Sc2CuAsS2 [I-4m2]
functional: DFT (LDA)
reciprocal of the direction-averaged inverse hole effective mass: 1.081 mₑ